DFT results

Within r²SCAN, ordered Zr0.5Ti0.5Cl4 (P2) (remark: doubtful: it includes the strain energy of another functional's geometry) is found to have a mixing energy relative to TiCl4 and ZrCl4 in the P2/c structure of 1.899 meV per atom.